| formula | symmetry | system | theory | computed smallest vertical gap relative to the band gap E<sub>g</sub> [eV] | electron density-of-states effective mass on the n side [m_e] |
|---|---|---|---|---|---|
| CdInPS | R3m | donors: 5, acceptors: 5, bias: 0.3 | HSE06 with spin-orbit coupling | 0.00 | 0.15 |